* W6Ag (R-3), (10-10) surface, 10.3 Å film: hybrid DFT (HSE06) theoretical Eg 0.0 eV
* rhombohedral Sc5AgSe6S2 (R3m): DFT (r2SCAN) enthalpy of formation -1.8 eV/atom
* L-Mg2NF, As atom occupying a N lattice site, 1 in 10: MACE-MPA-0 (machine-learned potential) energy of substitution 2.7 eV
* orthorhombic VW3 (Immm): DFT (PBEsol) average volume per atom 15 Å³/atom
* monoclinic Ba4Sn2Bi5 (P2/m): DFT (PBEsol) enthalpy of formation -0.7 eV/atom
* trigonal ordered Ga0.5Al0.5P0.5As0.5 (P3m1), neutral Al-on-P antisite, 36-atom cell: AK13 largest local magnetic moment (spin contribution) 0.190 μB
* Mg2CuTeO6 (P1): hybrid DFT (HSE06) theoretical maximum bandgap in the neighbourhood of the Fermi energy 3.598 eV, theoretical electronic gap between occupied and empty levels 3.598 eV, largest local magnetic moment (spin contribution) 0.779 μB
* SrPt2Cd4 (P42/mnm), Pd substituting for Pt, 1 in 8: DFT (r2SCAN) average distance from the impurity site to the 6 nearest atoms 2.764 Å, ΔV/V (per-atom volumes) -0.032 %
* rhombohedral Cr2CoGaO6 (R3), Cd atom occupying a Co lattice site, 1 in 4: DFT (r2SCAN) (remark: doubtful: the cells may be in different spin or electronic states, so their differences needn't come from the stated change) total spin magnetic moment of the cell 29 μB, largest local magnetic moment (spin contribution) 2.486 μB
* NbCrTe5 (P21/m), (010) surface, 7.6 Å film: DFT (PBEsol) net magnetic moment μ 0.4 μB/atom
* trigonal CoPdNi (P3m1), Au atom occupying a Pd lattice site (site 1 of 4), 25% Au: BEEF-vdW N(E) within ~0.4 eV of EF 1.221 states/eV per atom, spin polarization near EF -65.27 %, largest local magnetic moment (spin contribution) 1.820 μB
* orthorhombic HfTa5W6(001) slab (Immm), 6.8 Å film: GAM N(E) within ~0.2 eV of EF 1.119 states/eV per atom
* monoclinic Ga5AlAsSb5 (Pm), neutral Al-on-Ga antisite (site 1 of 5), 24-atom cell: hybrid DFT (HSE06) theoretical maximum bandgap in the neighbourhood of the Fermi energy 0.555 eV, theoretical electronic gap between occupied and empty levels 0.555 eV
* trigonal AgCuAl3 (P-3m1): EAM (force field) lowest ω_opt(Γ) (< 0 if imaginary) -25.92 cm^-1
* Mg5CdS6, slab cut parallel to the (010) plane, about 11 Å thick ({110} on the underlying cubic axes), with Se for the outermost S: DFT (r2SCAN) ionization potential (IP) 4.9 eV
* trigonal Y2ScGa6 (P-31m), neutral vacancy on the Sc sublattice, 54-atom cell, from the pure elements: hybrid DFT (HSE06) (remark: doubtful: it includes the strain energy of another functional's geometry) formation energy 2.5 eV
* Ba3Au2Ge4, slab cut parallel to the (001) plane, about 9 Å thick (on the ordered crystal's own axes): DFT (PBEsol) N(E) within ~0.2 eV of EF 0.707 states/eV per atom
* BaSr2In3, slab cut parallel to the (101) plane, about 8 Å thick ({310} on the underlying cubic axes), with Tl for the outermost In: hybrid DFT (HSE06) N(E) within ~0.2 eV of EF 0.530 states/eV per atom
* LaIrIn4 (Pmma): optB88-vdW (remark: doubtful: the average over energy may be far from the value at the Fermi level itself, and can even change the other way) N(E) within ~0.4 eV of EF 0.416 states/eV per atom
* Y3Sc2InN6 (Cm), Pb substituting for Y (site 2 of 3), 1 in 6: DFT (r2SCAN) theoretical maximum bandgap in the neighbourhood of the Fermi energy 0.305 eV, theoretical electronic gap between occupied and empty levels 0.000 eV
* tetragonal CaPtZnAl2 (I4mm), neutral vacancy on the Pt sublattice, 25-atom cell: r2SCAN+D3(BJ)-ATM N(E) within ~0.4 eV of EF 0.451 states/eV per atom
* rhombohedral CoPdNi2(11-20) slab (R3m), 3.8 Å film: DFT (PBEsol) vacuum work function 4.7 eV
* rhombohedral Co3Pd2Ni3(11-20) slab (R3m), 6.4 Å film: DFT (PBEsol) net magnetic moment μ 1.0 μB/atom
* tetragonal Ca4Ru4BC3 (I4mm): SCAN (remark: doubtful: it includes the strain energy of another functional's geometry) enthalpy of mixing ΔH_mix from the P4/nmm end members CaRuB and CaRuC -7.848 meV/atom